First-principles data

Q: What does rev-vdW-DF2 give for the reaction Rh(EtCp)(chd)* → Rh(cyclo[CH2CHCHCHCHCH])(EtCp)* + H* on Rh(100) (chd: 1,3-cyclohexadiene) (remark: this method missed its lab check; a lower path, on which other bonds change too, may exist)?
A: The Ea from the adsorbed reactant is 1.02 eV and the transition-state energy relative to the gas-phase reactant is -0.84 eV.

Task: estimate the r²SCAN+rVV10//rev-vdW-DF2 result for the reaction Ru(CH2CHCHCH2)(PhEt)* → Ru(cyclo[C(CHCH3)CHCHCHCHCH])(CH2CHCHCH2)* + H* on Ru(0001) precovered with 5.0 O per nm² (1.59 nm² cell, PhEt: ethylbenzene) (remark: the same calculation in rev-vdW-DF2 missed its lab check on clean surfaces' barriers; a pose with a barely broken bond is lower; an adsorbed state may be short-lived).
Answer: Ea from the adsorbed reactant 0.44 eV

Q: What does r²SCAN+rVV10//rev-vdW-DF2 give for the reaction Ni(dmap)2* → Ni(CH3N(CH3)CH2C(CH3)O)(dmap)* + H* on Ni/Si-terminated NiSi(111) (dmap: 1-dimethylamino-2-propoxide) (remark: the same calculation in rev-vdW-DF2 missed its lab check)?
A: The Ea from the adsorbed reactant is 1.96 eV and the transition-state energy relative to the gas-phase reactant is -3.11 eV.

Task: estimate the rev-vdW-DF2 result for the loss of one H atom from adsorbed HCOOH to the Ir(111) surface, leaving HCOO* and H*, at a CO precoverage of 3.9 per nm² (slab cell with a surface area of 1.03 nm²) (remark: this method missed its lab check on clean surfaces' barriers).
Answer: Ea from the adsorbed reactant 0.47 eV, reverse Ea relative to isolated adsorbed products 0.90 eV and ΔEa,app (covered − clean), with gas-phase reference states 0.15 eV